DFT results

[hybrid DFT (HSE06)] W3MoSSe7 [Pm]: calculated widest DOS gap near the Fermi level E_F = 1.427 eV, calculated energy separation between the highest filled and lowest empty states = 1.427 eV
[DFT-PBEsol] Cu2SrO3 [Pmmn], substitutional Br on the O site (6-fold site), 1 in 24: density of electronic states g(E) within roughly 0.4 eV on either side of the Fermi level = 0.311 states/eV per atom
[MACE-MPA-0 (machine-learned potential)] BiInCs2I6 [R3] (remark: doubtful): V/N = 52 Å^3/atom
[SevenNet-l3i5 (machine-learned potential)] PdIr2Fe [R-3m]: E_f = 0.1 eV atom⁻¹
[HSE12s] Cu7Ag3 [Pmmm]: density of electronic states g(E) within roughly 0.2 eV on either side of the Fermi level = 0.245 states/eV per atom
[RPA@r2SCAN] Sn2SeTe [Pmc2_1]: E_f = -0.3 eV atom⁻¹
[AM05] V2SeS [Pmc2_1]: R(589 nm) = 49.91 %, n(589 nm) = 3.453, absorption index k at 589 nm = 2.784, n(193 nm) = 1.699, absorption index k at 193 nm = 2.382
[DFT (r2SCAN)] chalcopyrite magnesium germanium phosphide, substitutional Te on the P site, 1 in 16: energy of substitution = 1.1 eV
[rVV10] CoMnSe2 [P-4m2], two-dimensional structure, 4 layers (remark: doubtful): workfunction = 4.4 eV
[DFT-PBEsol] Zn2Zr3La2 [R3m]: E_f = -0.1 eV atom⁻¹
[DFT (LDA)] Sc6Ge2PS3 [P-1]: density of electronic states g(E) within roughly 0.4 eV on either side of the Fermi level = 0.274 states/eV per atom
[r2SCAN-L] Cu3K2CsSb2 [R-3m], neutral K antisite on the Cs site, 32-atom cell, from the pure elements (remark: doubtful: it includes the strain energy of another functional's geometry): energy of formation = 0.2 eV
[hybrid DFT (HSE06)] W3NbCN3 [Cm]: density of electronic states g(E) within roughly 0.4 eV on either side of the Fermi level = 0.310 states/eV per atom
[vdW-DF-C09] Nb2B3 [Cmcm]: density of electronic states g(E) within roughly 0.2 eV on either side of the Fermi level = 0.283 states/eV per atom
[r2SCAN+rVV10] β-CrRbCl3, (100) face, 6.0 Å film (remark: not the ground state): E_surf = 0.2 J m-2
[HISS] Fe2Sb3 [R-3c], (10-11) face, 10.4 Å film: calculated VBM–CBM gap = 0.0 eV
[DFT (r2SCAN)] IrInO4 [P21/c]: lattice parameter along the a axis = 5.711 Å, lattice parameter b = 4.694 Å, c = 5.534 Å
[DFT (LDA)] MnCrVTi [F-43m], (110) face, 6.2 Å film (remark: doubtful: it includes the strain energy of another functional's geometry): E_surf = 3.5 J m-2
[HISS] Fe2P2O7, (010) film, about 12 Å thick: calculated VBM–CBM gap = 4.9 eV
[SevenNet-0 (machine-learned potential)] Ag3ZrS4 [P-43m], neutral S vacancy, 32-atom cell, from the pure elements: energy of formation = 1.0 eV
[BLYP] ScYGe2 [Pmc2_1], (010) face, 16.7 Å film: density of electronic states g(E) within roughly 0.2 eV on either side of the Fermi level = 0.676 states/eV per atom
[DFT-PBEsol] AuTi4N3 [P6_3/mmc]: density of electronic states g(E) within roughly 0.4 eV on either side of the Fermi level = 0.445 states/eV per atom, G_H = 119.7 GPa, Young's modulus (Voigt–Reuss–Hill average) = 306.8 GPa, elastic stiffness coefficient c11 = 420.2 GPa, elastic stiffness coefficient c12 = 137.2 GPa, elastic stiffness coefficient c13 = 146.5 GPa
[hybrid DFT (HSE06)] Ga3In4P3As4 [Cm], substitutional Ti on the In site (next to 3 As and 1 P), 1 in 12 (remark: doubtful): calculated widest DOS gap near the Fermi level E_F = 0.754 eV, maximum site-projected spin moment = 0.866 Bohr magnetons
[v2-sregTM] W8Ti [I4/mmm]: density of electronic states g(E) within roughly 0.2 eV on either side of the Fermi level = 0.340 states/eV per atom